## 4H-SiC, F in an interstitial position adjacent to a Sc-for-Si substitution, 4H polytype, charge +1, Cs symmetry, atom: the defect's F, with 1 C and 1 Sc as neighbours
r2SCAN meta-GGA results
angle at the fluorine atom between its bonds to C and Sc: 147 degrees